Computed values

| formula | case | theory | remark | result |
|---|---|---|---|---|
| the aqueous cleavage of the Sn-O bond of Sn(OH)3-OSn(OH)3 (a cluster model of SnO2) by H3PO4 | 3 further explicit waters, etchant at 1 mol/L, a path on which the metal first binds the new group | PBE0-D3(BJ)/SMD//B3LYP-D4 | this method missed its lab check; in ωB97M-V/SMD it lies below a neighboring minimum, so is no barrier from that side; includes the metal's uptake of water; the metal may hold too few waters; forms with a further bridge, which can be much lower, were left out | free energy at 25 °C of the second activated complex (2 hydrogen transfers) relative to the sum of the individual reactant free energies -44.5 kJ/mol; free energy at 25 °C of the third activated complex (cleavage of the Sn-O bond) with the separated reactants taken as zero -53.0 kJ/mol |
| H$_{2}$SO$_{4}$-mediated Si–O bond scission in the SiO$_{2}$ model cluster Si(OH)F$_{2}$-OSiH$_{3}$ in water | associative mechanism, 3 additional explicit waters, preformed etchant complex at 1 mol/L | ωB97M-V/C-PCM//B3LYP-D4 | this method missed its lab check; in ωB97M-V/SMD it lies below a neighboring minimum, so is no barrier from that side | relative Gibbs energy of TS2 (hydrogen transfer, 25 °C, separated reactants as zero) 62.7 kJ/mol |
| H$_{3}$PO$_{4}$-mediated V–O bond scission in the V$_{2}$O$_{5}$ model cluster VO(OH)$_{2}$-OVO(OH)$_{2}$ in water | 3 added explicit waters, c(etchant) = 1 mol/L, via initial addition of the new group to the metal | PBE0-D3(BJ)/SMD//B3LYP-D4 | this method missed its lab check; in ωB97M-V/SMD it lies below a neighboring minimum, so is no barrier from that side; includes the metal's uptake of water; the metal may hold too few waters; forms with a further bridge, which can be much lower, were left out | relative Gibbs energy of TS2 (hydrogen transfer, 25 °C, separated reactants as zero) 29.3 kJ/mol |
| aqueous cleavage of the Ge-O bond of GeH2(GeH3)-OH (a cluster model of germanium) by HF with H3O⁺ | associative mechanism, 3 additional explicit waters, preformed etchant complex at 1 mol/L | PBE0-D3(BJ)/SMD//B3LYP-D4 | this method missed its lab check; no saddle was found, so a constrained structure stands in for it | Gibbs energy of the Ge–O cleavage transition state (TS2) at 25 °C measured from the reactants at infinite separation 16.2 kJ/mol |
| aqueous cleavage of the Si-Si bond of Si(BH3⁻)(SiH3)(OH)-SiH3 (a cluster model of silicon with boron) by water | extra explicit H2O: 3, medium: pure water, mechanism: direct with no adduct | r2SCAN-D4/SMD//B3LYP-D4 | this method missed its lab check; in ωB97M-V/SMD it lies below a neighboring minimum, so is no barrier from that side | free energy at 25 °C of the second activated complex (2 hydrogen transfers) relative to the sum of the individual reactant free energies 76.7 kJ/mol |
| reaction of the silicon oxynitride model cluster Si(NH$_{2}$)$_{3}$-OSiH$_{3}$ with H$_{3}$PO$_{4}$ in water to break the Si–O bond | 3 extra explicit H2O, [etchant] = 1 M, associative pathway | r2SCAN-D4/SMD//B3LYP-D4 | this method missed its lab check; in ωB97M-V/SMD it lies below a neighboring minimum, so is no barrier from that side | free energy at 25 °C of the second activated complex (2 hydrogen transfers) relative to the sum of the individual reactant free energies -3.3 kJ/mol |
| the aqueous cleavage of the B-F bond of [B(OH)F2-F]⁻ by acid hydrolysis with H3O⁺ | 3 further explicit waters, etchant at 1 mol/L, dissociative path | DLPNO-CCSD(T)/CBS//B3LYP-D4 plus ωB97M-V/SMD solvation | this method missed its lab check; no saddle was found, so a constrained structure stands in for it | relative free energy of TS2 at 25 °C (B-O bond formation, separated reactants taken as zero) 71.5 kJ/mol |
| the aqueous cleavage of the Y-O bond of YF2(H2O)-OY(OH)2(H2O) (a cluster model of Y2O3) by HF | 3 further explicit waters, etchant at 1 mol/L, a path on which the metal first binds the new group | LC-ωPBE-D3(BJ)/SMD//B3LYP-D4 | this method missed its lab check; in ωB97M-V/SMD it lies below a neighboring minimum, so is no barrier from that side; includes the metal's uptake of water; the metal may hold too few waters; forms with a further bridge, which can be much lower, were left out | free energy at 25 °C of the second activated complex (2 hydrogen transfers) relative to the sum of the individual reactant free energies -83.2 kJ/mol |
| aqueous-phase scission of the Si-O linkage by HF in the Si(CH$_{3}$)(OH)$_{2}$-OH cluster representing a low-κ SiCOH dielectric | 3 extra explicit H2O, [etchant] = 1 M, associative pathway | LC-ωPBE-D3(BJ)/SMD//B3LYP-D4 | this method missed its lab check; in ωB97M-V/SMD it lies below a neighboring minimum, so is no barrier from that side | free energy at 25 °C of the second activated complex (2 hydrogen transfers) relative to the sum of the individual reactant free energies 67.0 kJ/mol; free energy at 25 °C of the third activated complex (cleavage of the Si-O bond) with the separated reactants taken as zero 32.3 kJ/mol |
| HF-mediated Si–O bond scission in the SiO$_{2}$ model cluster Si(OH)$_{3}$-OSiH$_{3}$ in water | 4 extra explicit H2O, [etchant] = 1 M, associative pathway | ωB97M-V/SMD//B3LYP-D4 | this method missed its lab check; in ωB97M-V/SMD it lies below a neighboring minimum, so is no barrier from that side | relative Gibbs energy of TS2 (hydrogen transfer, 25 °C, separated reactants as zero) 39.7 kJ/mol; free energy at 25 °C of the third activated complex (cleavage of the Si-O bond) with the separated reactants taken as zero 38.3 kJ/mol |
| the aqueous cleavage of the Sb-O bond of Sb(OH)2-OSb(OH)2 (a cluster model of the native oxide of a III-V compound of Sb) by water | 3 further explicit waters, in pure water, associative path | PBE0-D3(BJ)/SMD//B3LYP-D4 | this method missed its lab check; in ωB97M-V/SMD it lies below a neighboring minimum, so is no barrier from that side | relative Gibbs energy of TS2 (hydrogen transfer, 25 °C, separated reactants as zero) 54.2 kJ/mol |
| Si-Cl bond breaking in SiH$_{3}$-Cl (etchant: HF, solvent: water) | 3 extra explicit H2O, [etchant] = 1 M, associative pathway | ωB97M-V/SMD//B3LYP-D4 | this method missed its lab check; no saddle was found, so a constrained structure stands in for it | Gibbs energy of the Si–Cl cleavage transition state (TS2) at 25 °C measured from the reactants at infinite separation 36.1 kJ/mol |
| scission of the Si-N bond of Si(NHSiH$_{3}$)$_{2}$(OH)-NHSiH$_{3}$ (a Si3N4 model cluster) by H$_{2}$F$_{3}$⁻ in aqueous solution | 3 extra explicit H2O, [etchant] = 1 M, associative pathway | PBE0-D3(BJ)/SMD//B3LYP-D4 | this method missed its lab check; in ωB97M-V/SMD it lies below a neighboring minimum, so is no barrier from that side | Gibbs energy of the Si–N cleavage transition state (TS2) at 25 °C measured from the reactants at infinite separation 16.8 kJ/mol |
| OH⁻ attack on the germanium model cluster GeH(GeH$_{3}$)$_{2}$-H in water with cleavage of the Ge–H bond | 2 extra explicit H2O, [etchant] = 1 M, associative pathway | r2SCAN-D4/SMD//B3LYP-D4 | this method missed its lab check; no saddle was found, so a constrained structure stands in for it | Gibbs energy of the Ge–H cleavage transition state (TS2) at 25 °C measured from the reactants at infinite separation 111.3 kJ/mol |
| the aqueous cleavage of the Si-Ge bond of SiH2(GeH3)-GeH3 (a cluster model of SiGe) by HO2⁻ (keeping its O-O bond) | 3 further explicit waters, etchant at 1 mol/L, associative path | ωB97M-V/SMD//B3LYP-D4 | this method missed its lab check; no saddle was found, so a constrained structure stands in for it | Gibbs energy of the Si–Ge cleavage transition state (TS2) at 25 °C measured from the reactants at infinite separation 35.0 kJ/mol |
| HF-mediated Si–O bond scission in the SiO$_{2}$ model cluster Si(OH)F$_{2}$-OSiH$_{3}$ in water | 3 extra explicit H2O, [etchant] = 1 M, associative pathway | PBE0-D3(BJ)/SMD//B3LYP-D4 | this method missed its lab check; in ωB97M-V/SMD it lies below a neighboring minimum, so is no barrier from that side | relative Gibbs energy of TS2 (hydrogen transfer, 25 °C, separated reactants as zero) 27.1 kJ/mol |
| rupture of the Si–N linkage of the Si(NH$_{2}$)$_{2}$-NH moiety in a ring-shaped silicon nitride model cluster, Si(NH$_{2}$)$_{2}$NH(SiH$_{2}$NH)$_{2}$, by H$_{3}$PO$_{4}$ in water | 3 extra explicit H2O, [etchant] = 1 M, associative pathway | ωB97M-V/C-PCM//B3LYP-D4 | this method missed its lab check; in ωB97M-V/SMD it lies below a neighboring minimum, so is no barrier from that side | relative Gibbs energy of TS2 (hydrogen transfer, 25 °C, separated reactants as zero) -10.3 kJ/mol |
| the aqueous cleavage of the Si-As bond of Si(OH)3-AsH2 (a cluster model of arsenic-doped silicon) by OH⁻ | 3 further explicit waters, etchant at 1 mol/L, associative path | ωB97M-V/SMD//B3LYP-D4 | this method missed its lab check; in ωB97M-V/SMD it lies below a neighboring minimum, so is no barrier from that side | Gibbs energy of the Si–As cleavage transition state (TS2) at 25 °C measured from the reactants at infinite separation -3.3 kJ/mol |
| HF-mediated Si–O bond scission in the SiO$_{2}$ model cluster Si(OH)$_{3}$-OSi(OSiH$_{3}$)$_{3}$ in water | 3 extra explicit H2O, [etchant] = 1 M, associative pathway | LC-ωPBE-D3(BJ)/SMD//B3LYP-D4 | this method missed its lab check; in ωB97M-V/SMD it lies below a neighboring minimum, so is no barrier from that side | relative Gibbs energy of TS2 (hydrogen transfer, 25 °C, separated reactants as zero) 24.5 kJ/mol |
| the aqueous cleavage of the Ge-Ge bond of GeHF2-GeH3 (a cluster model of germanium) by HF | 3 further explicit waters, etchant at 1 mol/L, associative path | LC-ωPBE-D3(BJ)/SMD//B3LYP-D4 | this method missed its lab check; the vibrations don't confirm a saddle | free energy of the second transition state (Ge–Ge bond breaking) with respect to the isolated reactants at 25 °C 176.5 kJ/mol |
| aqueous cleavage of the Si-O bond of Si(OH)2-O in the ring Si(OH)2O(Si(OH)2O) (a cluster model of strained SiO2) by water | model with 3 extra explicit waters, reacting associatively in pure water | ωB97M-V/C-PCM//B3LYP-D4 | this method missed its lab check; in ωB97M-V/SMD it lies below a neighboring minimum, so is no barrier from that side | relative Gibbs energy of TS2 (hydrogen transfer, 25 °C, separated reactants as zero) 13.3 kJ/mol; Gibbs free energy of TS3 (Si-O bond cleavage and H transfer) relative to the separated reactants at 25 °C 13.4 kJ/mol |
| cleavage of the Si–N bond of the silicon nitride cluster model Si(NHSiH$_{3}$)F$_{2}$-NHSiH$_{3}$ by HF in aqueous solution | 3 extra explicit H2O, [etchant] = 1 M, associative pathway | ωB97M-V/C-PCM//B3LYP-D4 | this method missed its lab check; in ωB97M-V/SMD it lies below a neighboring minimum, so is no barrier from that side | relative Gibbs energy of TS2 (hydrogen transfer, 25 °C, separated reactants as zero) 20.2 kJ/mol |
| aqueous cleavage of the In-O bond of In(OH)2(H2O)-OSn(OH)3 (a cluster model of an oxide of In, Ga, Zn or Sn, such as IGZO or ITO) by oxalic acid | 3 added explicit waters, c(etchant) = 1 mol/L, via initial addition of the new group to the metal | ωB97M-V/C-PCM//B3LYP-D4 | this method missed its lab check; no saddle was found, so a constrained structure stands in for it; includes the metal's uptake of water; the metal may hold too few waters; forms with a further bridge, which can be much lower, were left out | relative free energy of TS2 at 25 °C (In-O bond formation, separated reactants taken as zero) -7.4 kJ/mol |
| the aqueous cleavage of the Si-H bond of Si(OSiH3)3-H (a cluster model of silicon's native oxide) by HF2⁻ | 3 further explicit waters, etchant at 1 mol/L, associative path | ωB97M-V/SMD//B3LYP-D4 | this method missed its lab check; in ωB97M-V/SMD it lies below a neighboring minimum, so is no barrier from that side | Gibbs energy of the Si–O cleavage transition state (TS2) at 25 °C measured from the reactants at infinite separation 61.1 kJ/mol |